1. monoclinic CdZnMg4S6 in No. 12: HSE06 theoretical smallest direct gap 2.662 eV
2. rhombohedral Na2CsSb in No. 160: SCAN0 theoretical smallest direct gap 1.410 eV
3. monoclinic AlScPAs in No. 9: WC theoretical smallest direct gap 1.378 eV
4. tetragonal MgGeP2 in No. 115: r²SCAN theoretical smallest direct gap 0.592 eV [experiment: MgGeP2 (sphalerite, F-43m): band gap = 2.0 eV]